Computed values

Formula  System  Theory  Remark  Initial-state chemical shift of the O 1s binding energy from its mean in the defect-free film [eV]  Initial-state chemical shift of the O 1s XPS binding energy from the same atom's defect-free value [eV]
amorphous InGaZnO4  O atom (bonded to 1 In, 1 Ga and 2 Zn; 2.92 Å from the defect) at interstitial H (charge +1; as a hydroxyl; nearest metals Ga at 2.3 Å, Zn at 2.5 Å, Zn at 2.5 Å, In at 2.6 Å and Zn at 2.7 Å)  r2SCAN meta-GGA  not checked against measurements; a learned potential made the glass; without the cell's charged background, about 0.2 eV higher per unit of positive charge; with the core hole its sign may differ  -0.05  0.17